At the r2SCAN+rVV10 level, the etch step (*N)2(*NH)SiF + HF(g) + NH3(g) → (*N)(*NH)SiF2 + *NH + NH3(g) (HF breaking the Si-N back bond (to *N), with NH3 as the proton's relay) on OH/NH-terminated β-Si3N4(0001) (6.0 OH/nm², 6.0 NH/nm²) (1.50 nm² slab model) (remark: the surface is metastable, as it has a lower form) shows a newly formed Si–F bond distance in the product state of 1.60 Å and a newly formed N–H bond distance in the product state of 1.02 Å.
At the r2SCAN+rVV10 level, the etch step (*CH2)(*O)2SiF + HF(g) → (*O)2SiF2 + *CH3 (HF breaking the Si-C back bond; CH2 in place of one of the site's O neighbours) on hydroxylated low-cristobalite SiO2(101) with 4.9 non-geminal silanols per nm² (A = 1.63 nm² per surface cell) shows a d(Si–F) of the new bond in the product of 1.57 Å and a d(C–H) of the new bond in the product of 1.09 Å.